We ran PBEsol+DMFT on the point defect Sc_Zr (site 2 of 2) in HfZr₂TiN₄ (P3m1) (sublattice concentration 1/8) and found that its largest lasting magnetic moment of any d shell in the paramagnetic regime is 0.088 Bohr magnetons and its maximum instantaneous local moment of a d shell is 1.394 Bohr magnetons.

When ScPd₆Sn₂ (P-62m) is calculated with hybrid DFT (HSE06) (remark: doubtful: it includes the strain energy of another functional's geometry), the ΔEf is -0.82 eV/atom.

We ran vdW-DF-C09 on Sc substituting for Sr (site 3 of 4) in Sr7Ca3 (C2/m) (7.14% Sc) and found that its near-Fermi-level density of states (DOS, window half-width ≈ 0.4 eV) is 1.494 states/eV per atom.

We ran PET-OMAD-S (machine-learned potential) on Cd5SSe4 (I-4) (remark: without LO-TO splitting) and found that its top zone-centre optical mode is 261 cm^-1.

We ran r2SCAN+SOC on the (100) Ti₄MoC₄ surface (I4/m) (13.5 Å thick film) and found that its near-Fermi-level density of states (DOS, window half-width ≈ 0.2 eV) is 0.468 states/eV per atom.

We ran DFT (r2SCAN) on MgRuFeP₂ (I-4m2) and found that its a-axis lattice constant is 3.913 Å and its unit cell dimension c is 9.027 Å.

When the point defect C_Si (site 6 of 9) in Si (P2₁/m) (sublattice concentration 1/36) is calculated with DFT (r2SCAN), the a-axis lattice constant is 6.553 Å, the b-axis lattice constant is 3.806 Å, the unit cell dimension c is 14.63 Å, the average bond length at the dopant site (4 nearest neighbors) is 2.038 Å and the per-atom volume change ΔV/V0 is -3.302 %.

When the point defect Sb_Po in Fr₅CuO₂Po (P4/mmm) (sublattice concentration 1/4) is calculated with DFT (r2SCAN), the a-axis lattice constant is 6.143 Å, the unit cell dimension c is 9.764 Å, the average bond length at the dopant site (12 nearest neighbors) is 4.138 Å and the per-atom volume change ΔV/V0 is 0.260 %.

We ran DFT (r2SCAN) on Rh₂Au₃Zn₄ (P-3m1) and found that its near-Fermi-level density of states (DOS, window half-width ≈ 0.4 eV) is 0.253 states/eV per atom.

We ran DFT (PBEsol) on LiHfZrN₃ (C2/m) (remark: doubtful: it relaxed to a cell whose proportions differ from the given one's by over 8%) and found that its ΔEf is -1.63 eV/atom.

When Cu3Au-type PtNi₃ is calculated with mBEEF, the near-Fermi-level density of states (DOS, window half-width ≈ 0.4 eV) is 1.067 states/eV per atom, the degree of spin polarisation around EF is -69.07 % and the maximum site-projected spin moment is 0.887 Bohr magnetons.

We ran DFT (LDA) on the point defect Ta_Ca (site 2 of 3) in breyite (CaSiO₃) (P-1) (sublattice concentration 1/6) and found that its total magnetic moment per cell is 3 Bohr magnetons and its maximum site-projected spin moment is 2.074 Bohr magnetons.

We ran r2SCAN+rVV10 on the (100) ordered Rb₀.₅Li₀.₅Cl surface (P4/nmm) (7.1 Å thick film) and found that its conduction band minimum below the vacuum level is 1.06 eV.

When the (110) Ta₂WAl surface (P4/mmm) (7.0 Å thick film) is calculated with DFT (r2SCAN), the work function is 4.92 eV.

We ran DFT (r2SCAN) on the neutral point defect V_Ga in Ti₅GaSb₂ (I4/mcm) (32-atom supercell) and found that its average nearest-neighbor outward relaxation at the defect site is -0.037 Å and its displacement d_max of the most displaced host atom is 0.051 Å.

When Ti₂MnSe₆ (C2/m) is calculated with DFT (LDA), the near-Fermi-level density of states (DOS, window half-width ≈ 0.4 eV) is 0.422 states/eV per atom, the degree of spin polarisation around EF is 5.66 % and the maximum site-projected spin moment is 3.248 Bohr magnetons.